First-principles data

Formula & Space group & Case & Functional & Remark & Result \\
\hline
PtRu5 & Pmmn, No. 59 & - & SevenNet-0 (machine-learned potential) & without LO-TO splitting & highest Γ-point phonon frequency 235 cm^-1 \\
Al2AsSb & P1 & neutral As-on-Sb antisite (site 3 of 3), 24-atom cell, from the pure elements & PBEsol & - & formation enthalpy -0.7 eV \\